Crystal; System; Theory; Remark; Result
Mo(PF3)3* dissociation to Mo(PF3)2* + PF3* on β-Mo2N(001) (Mo/N termination); -; harmonic transition-state theory on RPBE//rev-vdW-DF2; "an earlier saddle may be higher; further bonds break past the saddle"; "log10 of the forward rate coefficient in s⁻¹ at 200 °C 5.1; log10 of the forward rate coefficient in s⁻¹ at 300 °C 6.4; log10 of the forward rate coefficient in s⁻¹ at 400 °C 7.3; log10 of the reverse reaction rate per site in s⁻¹ at unit coverages and 300 °C 12.3"
H-transfer step from adsorbed CH2CCHC to the Ir(100) surface, CH2CCHC* → CHCCHC* + H*; -; harmonic transition-state theory on r2SCAN+rVV10//rev-vdW-DF2; the same calculation in rev-vdW-DF2 missed its lab check on barriers; "log10 of the forward rate coefficient in s⁻¹ at 200 °C 13.0; log10 of the forward rate coefficient in s⁻¹ at 300 °C 13.1; log10 of the forward rate coefficient in s⁻¹ at 400 °C 13.1; log10 of the reverse reaction rate per site in s⁻¹ at unit coverages and 300 °C 6.1"
HI* decomposition into H* and I* on the Si-terminated (112) surface of the tetragonal polymorph of MoSi2 precovered with 6.5 I atoms per nm²; surface cell area 1.24 nm²; harmonic transition-state theory on rev-vdW-DF2; "this method missed its lab check on clean surfaces' barriers; the surface itself rearranges; the layer has a lower arrangement that the search missed"; "log10 of the forward rate coefficient in s⁻¹ at 200 °C 9.7; log10 of the forward rate coefficient in s⁻¹ at 300 °C 10.1; log10 of the forward rate coefficient in s⁻¹ at 400 °C 10.5"
the reaction Si3H8* → SiH3SiH2* + SiH3* on Ni/Si-terminated NiSi(111) precovered with 1.9 Me-amd per nm²; 1.54 nm² cell, Me-amd: N,N'-dimethylacetamidinate; harmonic transition-state theory on r2SCAN+rVV10//rev-vdW-DF2; "the same calculation in rev-vdW-DF2 missed its lab check on clean surfaces' barriers; the layer rearranges into a higher form than its reference, and a lower one may exist; an adsorbed state may be short-lived; it may split as it lands; the search may have missed a lower arrangement of the layer; the barrier may be far too high, as the top wasn't joined to the reactant; no saddle, as the path falls straight to the products"; "log10 of the forward rate coefficient in s⁻¹ at 200 °C 6.5; log10 of the forward rate coefficient in s⁻¹ at 300 °C 7.4; log10 of the forward rate coefficient in s⁻¹ at 400 °C 8.0"
AlH2(N(CH3)3)* → AlH(N(CH3)3)* + H* on Pt(111); -; harmonic transition-state theory on optB88-vdW//rev-vdW-DF2; "the same calculation in rev-vdW-DF2 missed its lab check on barriers; a pose with a barely broken bond is lower; the path may rise further; only an estimate, as no saddle converged"; "log10 of the forward rate coefficient in s⁻¹ at 200 °C 10.4; log10 of the forward rate coefficient in s⁻¹ at 300 °C 10.7; log10 of the forward rate coefficient in s⁻¹ at 400 °C 11.0; log10 of the reverse reaction rate per site in s⁻¹ at unit coverages and 300 °C -16.5"
decomposition of CHCCHCC* to CHCC* + CHC* on the (110) face of IrAl terminated by both aluminum and iridium and carrying 15.6 Al adatoms per square nanometer; surface cell area 1.02 nm²; harmonic transition-state theory on RPBE//rev-vdW-DF2; "the surface itself rearranges; the barrier may be too high, as the path starts above the reactants' lowest state"; "log10 of the forward rate coefficient in s⁻¹ at 200 °C -2.9; log10 of the forward rate coefficient in s⁻¹ at 300 °C 0.0; log10 of the forward rate coefficient in s⁻¹ at 400 °C 2.0"
the reaction TiO(CH3CH(CH3)O)* → Ti(CH3CH(CH3)O)* + O* on N/Ti-terminated TiN(100); -; harmonic transition-state theory on optB88-vdW//rev-vdW-DF2; the same calculation in rev-vdW-DF2 missed its lab check on barriers; "log10 of the forward rate coefficient in s⁻¹ at 200 °C -15.4; log10 of the forward rate coefficient in s⁻¹ at 300 °C -10.4; log10 of the forward rate coefficient in s⁻¹ at 400 °C -6.9; log10 of the reverse reaction rate per site in s⁻¹ at unit coverages and 300 °C 9.9"
the reaction SiFI* → SiI* + F* on Si/Ti-terminated Ti5Si3(0001); -; harmonic transition-state theory on optB88-vdW//rev-vdW-DF2; "the same calculation in rev-vdW-DF2 missed its lab check on barriers; the program warned about an electronic state; the barrier may be too low, as DFT didn't follow the whole path"; "log10 of the forward rate coefficient in s⁻¹ at 200 °C 9.9; log10 of the forward rate coefficient in s⁻¹ at 300 °C 10.4; log10 of the forward rate coefficient in s⁻¹ at 400 °C 10.8; log10 of the reverse reaction rate per site in s⁻¹ at unit coverages and 300 °C 3.9"
surface reaction SiI2N(C(CH3)(NCH(CH3)2))(CH(CH3)2)(ads) → SiIN(C(CH3)(NCH(CH3)2))(CH(CH3)2)(ads) + I(ads) on CoSi(100) with Co/Si termination; -; harmonic transition-state theory on rev-vdW-DF2; "this method missed its lab check on barriers; close to its periodic image, so may depend on the cell's size"; "log10 of the forward rate coefficient in s⁻¹ at 200 °C 10.8; log10 of the forward rate coefficient in s⁻¹ at 300 °C 11.1; log10 of the forward rate coefficient in s⁻¹ at 400 °C 11.4; log10 of the reverse reaction rate per site in s⁻¹ at unit coverages and 300 °C 5.1"
reaction Al(N(CH3)2)(C2H5)2* → Al(N(CH3)2)(C2H5)* + C2H5* on Al-terminated D023-ZrAl3(110); -; harmonic transition-state theory on rev-vdW-DF2; this method missed its lab check on barriers; "log10 of the forward rate coefficient in s⁻¹ at 200 °C 11.7; log10 of the forward rate coefficient in s⁻¹ at 300 °C 12.1; log10 of the forward rate coefficient in s⁻¹ at 400 °C 12.3; log10 of the reverse reaction rate per site in s⁻¹ at unit coverages and 300 °C 9.0; log10 γ at 300 °C, γ = reaction probability per gas-surface collision 0.0"
reaction Ta(CH3C(CH2)(CH3)N)(N(CH3)2)3* → Ta(N(CH3)2)3* + CH3C(CH2)(CH3)N* on N-terminated ε-TaN(10-11); -; harmonic transition-state theory on rev-vdW-DF2; this method missed its lab check on barriers; "log10 of the forward rate coefficient in s⁻¹ at 200 °C -2.8; log10 of the forward rate coefficient in s⁻¹ at 300 °C -0.1; log10 of the forward rate coefficient in s⁻¹ at 400 °C 1.9; log10 of the reverse reaction rate per site in s⁻¹ at unit coverages and 300 °C -11.7"
Al(C2H5)3(ads) → Al(C2H5)2(ads) + C2H5(ads) on the Al-terminated (110) surface of Al3Ta at a C2H5 precoverage of 5.0 nm⁻²; surface cell area 1.4 nm²; harmonic transition-state theory on RPBE//rev-vdW-DF2; "it may split as it lands; the layer rearranges into a higher form than its reference, and a lower one may exist; no saddle, and the path may rise further; may be too fast, as any rise to the separated fragments isn't counted; the reactant is unbound in this method, so this means little"; "log10 of the forward rate coefficient in s⁻¹ at 200 °C -35.1; log10 of the forward rate coefficient in s⁻¹ at 300 °C -27.5; log10 of the forward rate coefficient in s⁻¹ at 400 °C -22.2"
reaction Ni(CH2CHCH2)(Cp)* → Ni(CH2CHCH)(Cp)* + H* on Ni-terminated δ-Ni2Si(100) (axes b < a < c) precovered with 13.4 Si per nm²; surface cell area 1.05 nm²; harmonic transition-state theory on RPBE//rev-vdW-DF2; "the surface itself rearranges; may be too fast, as any rise to the separated fragments isn't counted"; "log10 of the forward rate coefficient in s⁻¹ at 200 °C -1.9; log10 of the forward rate coefficient in s⁻¹ at 300 °C 0.8; log10 of the forward rate coefficient in s⁻¹ at 400 °C 2.7; log10 γ at 300 °C, γ = reaction probability per gas-surface collision -9.6"
splitting of surface-bound AlH(CH3)2 into surface-bound Al(CH3)2 and H on the Al/Ni-terminated (110) face of NiAl already carrying 5.3 CH3 adsorbates per square nanometer; surface cell area 0.94 nm²; harmonic transition-state theory on RPBE//rev-vdW-DF2; -; "log10 of the forward rate coefficient in s⁻¹ at 200 °C 10.8; log10 of the forward rate coefficient in s⁻¹ at 300 °C 11.3; log10 of the forward rate coefficient in s⁻¹ at 400 °C 11.6; log10 of the reverse reaction rate per site in s⁻¹ at unit coverages and 300 °C 9.8; log10 of the reactive sticking probability at 300 °C, assuming no blocking by the layer -0.1"
SiH(CH3)3* → Si(CH3)3* + H* on Ru(0001) precovered with 1.3 hfac nm⁻²; 1.59 nm² cell, hfac: hexafluoroacetylacetonate; harmonic transition-state theory on RPBE//rev-vdW-DF2; "an adsorbed state may be short-lived; it may split as it lands; no saddle was found on the path; may be too fast, as any rise to the separated fragments isn't counted; the reactant is unbound in this method, so this means little"; "log10 of the forward rate coefficient in s⁻¹ at 200 °C 13.0; log10 of the forward rate coefficient in s⁻¹ at 300 °C 13.1; log10 of the forward rate coefficient in s⁻¹ at 400 °C 13.1"
reaction Al(acac)* → Al* + acac* on Al-terminated Ni2Al3(10-11); acac: acetylacetonate; harmonic transition-state theory on RPBE//rev-vdW-DF2; -; "log10 of the forward rate coefficient in s⁻¹ at 200 °C 3.8; log10 of the forward rate coefficient in s⁻¹ at 300 °C 5.4; log10 of the forward rate coefficient in s⁻¹ at 400 °C 6.5; log10 of the reverse reaction rate per site in s⁻¹ at unit coverages and 300 °C 1.8"
reaction Sc(N(CH3)2)3* → Sc(CH3NCH2)(N(CH3)2)2* + H* on Al/Sc-terminated Al3Sc(111) precovered with 3.4 N(CH3)2 per nm²; surface cell area 2.03 nm²; harmonic transition-state theory on rev-vdW-DF2; "this method missed its lab check on clean surfaces' barriers; the layer rearranges into a higher form than its reference, and a lower one may exist; an adsorbed state may be short-lived; the surface itself rearranges; may be too fast, as any rise to the separated fragments isn't counted"; "log10 of the forward rate coefficient in s⁻¹ at 200 °C 5.4; log10 of the forward rate coefficient in s⁻¹ at 300 °C 6.6; log10 of the forward rate coefficient in s⁻¹ at 400 °C 7.5"
SiH2I(ads) → SiHI(ads) + H(ads) on CoSi2(110) with mixed Co/Si termination; -; harmonic transition-state theory on r2SCAN+rVV10//rev-vdW-DF2; the same calculation in rev-vdW-DF2 missed its lab check on barriers; "log10 of the forward rate coefficient in s⁻¹ at 200 °C 12.8; log10 of the forward rate coefficient in s⁻¹ at 300 °C 12.8; log10 of the forward rate coefficient in s⁻¹ at 400 °C 12.8; log10 of the reverse reaction rate per site in s⁻¹ at unit coverages and 300 °C 11.7"
NH2* → NH* + H* on Mo(321) at a NH precoverage of 14.4 nm⁻²; surface cell area 1.11 nm²; harmonic transition-state theory on rev-vdW-DF2; "this method missed its lab check on clean surfaces' barriers; the barrier may be too high, as the path starts above the reactants' lowest state; the layer rearranges into a higher form than its reference, and a lower one may exist; the search may have missed a lower arrangement of the layer"; "log10 of the forward rate coefficient in s⁻¹ at 200 °C -3.8; log10 of the forward rate coefficient in s⁻¹ at 300 °C -0.9; log10 of the forward rate coefficient in s⁻¹ at 400 °C 1.2; log10 of the reverse reaction rate per site in s⁻¹ at unit coverages and 300 °C -1.2"
C2H2* → 2 CH* on mixed Al/Co-terminated CoAl(110) with 4.4 CO/nm² preadsorbed; surface cell area 0.91 nm²; harmonic transition-state theory on optB88-vdW//rev-vdW-DF2; the same calculation in rev-vdW-DF2 missed its lab check on clean surfaces' barriers; "log10 of the forward rate coefficient in s⁻¹ at 200 °C -5.1; log10 of the forward rate coefficient in s⁻¹ at 300 °C -1.9; log10 of the forward rate coefficient in s⁻¹ at 400 °C 0.4; log10 of the reverse reaction rate per site in s⁻¹ at unit coverages and 300 °C 3.7"
the reaction TiCpCl3* → TiCpCl2* + Cl* on Al-terminated Al3Ti(110) precovered with 2.9 CH3CH(CH2)CH3 per nm²; 1.4 nm² cell; harmonic transition-state theory on r2SCAN+rVV10//rev-vdW-DF2; "the same calculation in rev-vdW-DF2 missed its lab check on clean surfaces' barriers; the program warned about an electronic state; the layer rearranges into a higher form than its reference, and a lower one may exist; the search may have missed a lower arrangement of the layer; may be too fast, as any rise to the separated fragments isn't counted"; "log10 of the forward rate coefficient in s⁻¹ at 200 °C 8.7; log10 of the forward rate coefficient in s⁻¹ at 300 °C 9.1; log10 of the forward rate coefficient in s⁻¹ at 400 °C 9.4"
WCl5* + Si* → WCl4* + SiCl* on Si-terminated tetragonal WSi2(112) with a Si precoverage of 14.5 per nm²; surface cell area 1.24 nm²; harmonic transition-state theory on optB88-vdW//rev-vdW-DF2; "the same calculation in rev-vdW-DF2 missed its lab check on clean surfaces' barriers; the barrier may be too high, as the path starts above the reactants' lowest state; the surface itself rearranges; the search may have missed a lower arrangement of the layer; the path may rise further; only an estimate, as no saddle converged; further bonds break past the saddle"; "common logarithm of the rate constant of the forward reaction in s⁻¹ per site, at 200 °C and unit coverages -4.7; common logarithm of the rate constant of the forward reaction in s⁻¹ per site, at 300 °C and unit coverages -1.7; common logarithm of the rate constant of the forward reaction in s⁻¹ per site, at 400 °C and unit coverages 0.4"
HfBr* + H* -> Hf* + HBr* on HfN(100) (Hf/N termination); -; harmonic transition-state theory on RPBE//rev-vdW-DF2; "freeing the products takes more than this barrier; probably too high; only an estimate, as no saddle converged; a reactant or product has no intact minimum"; "common logarithm of the rate constant of the forward reaction in s⁻¹ per site, at 200 °C and unit coverages -19.0; common logarithm of the rate constant of the forward reaction in s⁻¹ per site, at 300 °C and unit coverages -13.1; common logarithm of the rate constant of the forward reaction in s⁻¹ per site, at 400 °C and unit coverages -9.0"
dissociation of adsorbed CH3C(CH2)(CH3)N into adsorbed CH3C(CH2)CH3 and adsorbed N on the Si-terminated (110) surface of Mo3Si precovered with 14.8 N per nm²; surface cell area 1.35 nm²; harmonic transition-state theory on r2SCAN+rVV10//rev-vdW-DF2; "the same calculation in rev-vdW-DF2 missed its lab check on clean surfaces' barriers; the surface itself rearranges; the layer rearranges into a lower form than its reference; the layer has a lower arrangement that the search missed; counts from the reactant's rearranged layer; the top may be too high, as its layer is in a higher form than the reactant's; may include a further rebuilding of the surface; no saddle, and the path may rise further"; "log10 of the forward rate coefficient in s⁻¹ at 200 °C -4.6; log10 of the forward rate coefficient in s⁻¹ at 300 °C -1.3; log10 of the forward rate coefficient in s⁻¹ at 400 °C 1.0; log10 of the reverse reaction rate per site in s⁻¹ at unit coverages and 300 °C 11.2"
reaction Rh(acac)(cod)* → Rh(CH3C(O)CHC(CH2)O)(cod)* + H* on Rh(211) precovered with 11.2 H per nm²; 1.78 nm² cell, acac: acetylacetonate, cod: 1,5-cyclooctadiene; harmonic transition-state theory on r2SCAN+rVV10//rev-vdW-DF2; "the same calculation in rev-vdW-DF2 missed its lab check on clean surfaces' barriers; the slab's lower magnetic state isn't used; may be too fast, as any rise to the separated fragments isn't counted"; "log10 of the forward rate coefficient in s⁻¹ at 200 °C 6.8; log10 of the forward rate coefficient in s⁻¹ at 300 °C 7.8; log10 of the forward rate coefficient in s⁻¹ at 400 °C 8.6"
the reaction Co(tmeda)(C2H5)Cl* + H* → Co(tmeda)Cl* + C2H6* on Co(0001); tmeda: tetramethylethylenediamine; harmonic transition-state theory on r2SCAN+rVV10//rev-vdW-DF2; "the same calculation in rev-vdW-DF2 missed its lab check on barriers; its magnetic state may differ from rev-vdW-DF2's; the barrier may be far too high, as the path may not begin at the reactant's lowest pose; further bonds break past the saddle"; "common logarithm of the rate constant of the forward reaction in s⁻¹ per site, at 200 °C and unit coverages -4.0; common logarithm of the rate constant of the forward reaction in s⁻¹ per site, at 300 °C and unit coverages -1.2; common logarithm of the rate constant of the forward reaction in s⁻¹ per site, at 400 °C and unit coverages 0.8"
the reaction Al(acac)(CH3)* → Al(CH3)* + acac* on Al/Cu-terminated θ-CuAl2(101); acac: acetylacetonate; harmonic transition-state theory on rev-vdW-DF2; "this method missed its lab check on barriers; a much lower path may exist; DFT didn't follow the whole path"; "log10 of the forward rate coefficient in s⁻¹ at 200 °C -0.1; log10 of the forward rate coefficient in s⁻¹ at 300 °C 2.6; log10 of the forward rate coefficient in s⁻¹ at 400 °C 4.4; log10 of the reverse reaction rate per site in s⁻¹ at unit coverages and 300 °C 6.8"
reaction TiCpCl2* → TiCpCl* + Cl* on Si/Ti-terminated C54-TiSi2(131) (axes a < b < c); -; harmonic transition-state theory on r2SCAN+rVV10//rev-vdW-DF2; the same calculation in rev-vdW-DF2 missed its lab check on barriers; "log10 of the forward rate coefficient in s⁻¹ at 200 °C 6.5; log10 of the forward rate coefficient in s⁻¹ at 300 °C 7.6; log10 of the forward rate coefficient in s⁻¹ at 400 °C 8.4; log10 of the reverse reaction rate per site in s⁻¹ at unit coverages and 300 °C 5.0"
reaction of acetylacetonate (acac*) with HI* to form Hacac* and I* on the Cu(111) surface; Hacac: acetylacetone (enol), acac: acetylacetonate; harmonic transition-state theory on optB88-vdW//rev-vdW-DF2; "the same calculation in rev-vdW-DF2 missed its lab check on barriers; no saddle, as the path falls straight to the products"; "common logarithm of the rate constant of the forward reaction in s⁻¹ per site, at 200 °C and unit coverages 12.3; common logarithm of the rate constant of the forward reaction in s⁻¹ per site, at 300 °C and unit coverages 12.1; common logarithm of the rate constant of the forward reaction in s⁻¹ per site, at 400 °C and unit coverages 11.9; log10 of the reverse reaction rate per site in s⁻¹ at unit coverages and 300 °C -0.7"
scission of surface-bound SiH3CH3 into surface-bound CH3 and SiH3 on W(110); -; harmonic transition-state theory on rev-vdW-DF2; "this method missed its lab check on barriers; it probably has a faster way to split"; "log10 of the forward rate coefficient in s⁻¹ at 200 °C 1.5; log10 of the forward rate coefficient in s⁻¹ at 300 °C 3.5; log10 of the forward rate coefficient in s⁻¹ at 400 °C 4.9; log10 of the reverse reaction rate per site in s⁻¹ at unit coverages and 300 °C 3.9; log10 γ at 300 °C, γ = reaction probability per gas-surface collision 0.0"
CF2C(O)CHC(CF3)O* → CF3C(O)CHC(CF)O* + F* on Al/Cu-terminated η2-CuAl(001) (axes b < c < a); -; harmonic transition-state theory on r2SCAN+rVV10//rev-vdW-DF2; "the same calculation in rev-vdW-DF2 missed its lab check on barriers; no saddle, as the path falls straight to the products"; "log10 of the forward rate coefficient in s⁻¹ at 200 °C 12.0; log10 of the forward rate coefficient in s⁻¹ at 300 °C 12.1; log10 of the forward rate coefficient in s⁻¹ at 400 °C 12.2; log10 of the reverse reaction rate per site in s⁻¹ at unit coverages and 300 °C -3.8"
the reaction ZrBr4* + H* → ZrBr3* + HBr* on Si-terminated ZrSi2(021) (axes c < a < b); -; harmonic transition-state theory on rev-vdW-DF2; "this method missed its lab check on barriers; the path's real top is probably higher; only an estimate, as no saddle converged"; "common logarithm of the rate constant of the forward reaction in s⁻¹ per site, at 200 °C and unit coverages -8.8; common logarithm of the rate constant of the forward reaction in s⁻¹ per site, at 300 °C and unit coverages -4.8; common logarithm of the rate constant of the forward reaction in s⁻¹ per site, at 400 °C and unit coverages -2.0; log10 of the reverse reaction rate per site in s⁻¹ at unit coverages and 300 °C 4.4"